We ran r²SCAN on HfZr$_2$NiIr$_2$Al$_3$ in Amm2 and found that its second-order elastic constant C$_{44}$ is 80.7 GPa, its second-order elastic constant C$_{55}$ is 105 GPa and its second-order elastic constant C$_{66}$ is 110 GPa.
When Cu$_3$POSe$_3$ in Cm is calculated with r²SCAN, the second-order elastic constant C$_{11}$ is 74.1 GPa, the second-order elastic constant C$_{12}$ is 31.8 GPa, the second-order elastic constant C$_{13}$ is 35.9 GPa, the second-order elastic constant C$_{22}$ is 118 GPa, the second-order elastic constant C$_{23}$ is 44.7 GPa and the second-order elastic constant C$_{33}$ is 74.0 GPa.
When manganese(II) metaphosphate (MnP$_2$O$_6$) in C2/c is calculated with r²SCAN+U, the second-order elastic constant C$_{44}$ is 42.2 GPa, the second-order elastic constant C$_{55}$ is 34.5 GPa, the second-order elastic constant C$_{66}$ is 40.4 GPa, the second-order elastic constant C$_{15}$ is 4.1 GPa, the second-order elastic constant C$_{25}$ is -1.4 GPa and the second-order elastic constant C$_{35}$ is -28.7 GPa.
When Sr$_2$GaSi in Amm2 is calculated with r²SCAN, the second-order elastic constant C$_{11}$ is 94.0 GPa, the second-order elastic constant C$_{12}$ is 20.1 GPa, the second-order elastic constant C$_{13}$ is 18.6 GPa, the second-order elastic constant C$_{22}$ is 76.5 GPa, the second-order elastic constant C$_{23}$ is 22.9 GPa and the second-order elastic constant C$_{33}$ is 65.5 GPa.